Task: estimate the DFT-PBEsol result for orthorhombic MgTiCdGa (Pmmm, #47).
Answer: calculated density 6.062 g cm⁻³, mean distance to the closest neighbouring atom 2.836 angstrom, cell length a 3.939 angstrom, length of lattice vector b 4.080 angstrom, c-axis lattice parameter 4.334 angstrom and mean bond length between the Cd site and its 12 nearest neighbours 2.913 angstrom

Q: What does DFT-PBEsol give for Li2MnCl4 (I-42m)?
A: The bulk elastic modulus is 12 GPa.

Q: What does DFT-PBEsol give for orthorhombic PtCo3B2 (Fmm2, #42)?
A: The magnetization M is 0.47 Bohr magnetons per atom.

Q: What does MACE-MPA-0 (machine-learned potential) give for tetragonal Pd4Ni3Ga (I4/mmm, #139)?
A: The Voigt–Reuss–Hill shear modulus is 65.13 GPa, the modulus of elasticity (Hill average) is 172.8 GPa, the c11 is 227.4 GPa, the c12 is 121.9 GPa, the c13 is 146.2 GPa and the c33 is 208.9 GPa.

Task: estimate the r2SCAN+SOC result for monoclinic PtPd2Zn6 (C2/m, #12) (-1.5% biaxial strain in the (001) plane).
Answer: N(E) within ~0.2 eV of E_F 0.248 states/eV per atom

Task: estimate the r2SCAN+D3(BJ) result for trigonal La2GeBr2 (P-3m1, #164).
Answer: bulk elastic modulus 27 GPa

Q: What does DD-RSH-CAM give for hexagonal BaCaAsH (P63mc, #186) (on the lattice of BaCaPH)?
A: The calculated lowest direct bandgap is 2.707 eV.

Task: estimate the rSCAN result for monoclinic MgCuAlTe3 (Cm, #8).
Answer: calculated E_g 1.23 eV

Q: What does DFT-PBEsol give for tetragonal Pb5S2SeTe2 (I4mm, #107)?
A: The m_h* (harmonic average over directions) is 0.257 mₑ.

Q: What does r2SCAN+D3(BJ) give for monoclinic In2Se5 (Cc, #9) (-3% uniaxial strain along [100], other dimensions held)?
A: The mean distance to the closest neighbouring atom is 2.495 angstrom, the shortest In–neighbor distance in the first coordination shell is 2.543 angstrom and the longest In–neighbour distance in the first coordination sphere is 2.741 angstrom.

Task: estimate the DFT-PBEsol result for tetragonal NbPt3 (I4/mmm, #139) (+2.4% biaxial strain in the (001) plane, other dimensions held).
Answer: avg. Fermi velocity v_F 4.378 10⁵ m/s, strain energy per atom 29.48 meV atom⁻¹ and mean biaxial stress (tension positive) 13.12 GPa

Task: estimate the vdW-DF2 result for Pd3C (P6322).
Answer: ΔE_f 0.24 eV per atom

Task: estimate the DFT-HSE06 result for tetragonal Sc4Sb2PS (P4/mmm, #123).
Answer: volume 21.9 Å^3/atom

Q: What does DFT-PBEsol give for rhombohedral BaAl2ZrO6 (R32, #155)?
A: The ΔE_f is -2.98 eV per atom.

Q: What does DFT-r2SCAN give for rhombohedral Mg2CoZn3 (R-3m, #166)?
A: The cell length a is 5.022 angstrom, the c-axis lattice parameter is 12.22 angstrom, the calculated density is 5.668 g cm⁻³, the mean distance to the closest neighbouring atom is 2.624 angstrom, the shortest Co–neighbor distance in the first coordination shell is 2.500 angstrom and the longest Co–neighbour distance in the first coordination sphere is 2.500 angstrom.

Task: estimate the LMBJ result for Zn2HgS2Te (I-4m2) (at 1.5 GPa).
Answer: m_h* (harmonic average over directions) 0.361 mₑ